{"formula": "Rh2O3(II)-type gallium sesquioxide (010) surface", "case": "10.0 Å film", "xc": "HSEsol", "valence band maximum below the vacuum level [eV]": 7.79}
{"formula": "In4Ga4Se7Te", "sg": "P1", "case": "neutral Te-on-In antisite (site 4 of 4), 32-atom cell", "xc": "r2SCAN+D3(BJ)", "total magnetization of the cell [μB]": 1, "max. atomic spin moment ms [μB]": 0.335}